DFT results

compound & space group & theory & result \\
\hline
Ac$_{3}$As$_{2}$Se & #71 & r²SCAN+rVV10 & volume per atom 32.4 A^3/atom \\
KIrCl2F4 & P42/mcm & r²SCAN shifted to the HSE06 gap & computed offset of the absorption onset above the band gap 0.75 eV; photon energy hν at the 10 per micron onset of direct absorption 2.34 eV; α$_{direct}$ at λ = 589 nm 0.057 per μm; theoretical maximum power conversion efficiency of a 0.5 μm thick solar cell from direct absorption 8.2 % \\
Se$_{2}$SnY$_{3}$ & #71 & r²SCAN+rVV10 & computed band-gap energy (incl. SOC) 0.00 eV \\
LaSe$_{2}$Sr & #123 & r²SCAN+rVV10 & unscreened intraband plasma energy 4.10 eV; lowest of the three principal unscreened plasma energies 3.91 eV; lowest-energy plasmon 11.32 eV; α$_{s}$ (opaque sample) 62 %; visible light transmittance of a 10 nm film 83 %; width of the energy range where the principal components of Re ε differ in sign 0.00 eV \\
HfOSe & #198 & r2SCAN & elastic tensor component C$_{11}$ 215 GPa; elastic tensor component C$_{12}$ 104 GPa; elastic tensor component C$_{44}$ 65.3 GPa \\
Cl$_{2}$Cu$_{3}$Se & #9 & r2SCAN & distance between the nearest copper and selenium atoms 2.29 Å; distance between the nearest copper and chlorine atoms 2.34 Å \\
AsGePZn & #24 & r2SCAN & average Bader volume per Zn atom 15.1 Å³; average Bader volume per Ge atom 17.9 Å³; average Bader volume per As atom 26.6 Å³; average Bader volume per P atom 25.0 Å³ \\
Ca3Mg2Au4 & C2/m & r2SCAN & average Bader volume per Ca atom 14.6 Å³; average Bader volume per Mg atom 8.0 Å³; average Bader volume per Au atom 38.3 Å³ \\